DFT results

Within PET-MAD-S 1.6 (machine-learned potential), CdMgS2Se2Zn2 in P-42m (2 + 2 superlattice) is found to have a GH of 23.91 GPa, a polycrystalline Young's modulus (Hill) of 63.35 GPa, an elastic constant C11 of 78.40 GPa, an elastic constant C12 of 49.76 GPa, an elastic constant C13 of 50.89 GPa and an elastic constant C33 of 82.54 GPa. Within PET-OMat-S+D3(BJ) (machine-learned potential), AgIn2NaSe4 in I-4 (1 + 1 superlattice) is found to have a formation energy per atom of -0.6 eV/atom. Within SevenNet-0 (machine-learned potential), CrFe in P4/nmm (2 + 2 superlattice) (remark: not the ground state) is found to have a formation energy per atom of -0.1 eV/atom. Within rVV10, Ge2SSe2Sn2Te in Pm (2 + 2 superlattice) is found to have a harmonic mean of the directional hole effective masses of 0.378 m0. Within PBE+D3(BJ), PdPtTe4 in P2/m is found to have a formation energy per atom of -0.4 eV/atom. Within DFT-PBEsol, MnCdSn2N2P2 in P3m1 (2 + 2 superlattice) is found to have a total magnetic moment per atom of 0.3 Bohr magnetons per atom. AgNiPdSn in P3m1 was studied in DFT-PBEsol, where its electronic DOS in a window of about ±0.4 eV centered on the Fermi energy equals 0.477 states/eV per atom. Cu2InSb in Pmn21 was studied in DFT-PBEsol, where its formation energy per atom equals 0.1 eV/atom.